[GGA-PBE] Cs3Cl2Br (#71) (remark: doubtful): hole conductivity effective mass (directional harmonic mean) = 1.984 m_0
[r²SCAN] wolframite-type ScNbO4 (P2/c), +2% biaxial strain in the (001) plane, other dimensions held: mean nearest-neighbor separation = 1.958 angstrom, minimum first-shell coordination distance d_min of O = 1.894 angstrom, longest O–neighbour distance in the first coordination sphere = 2.254 angstrom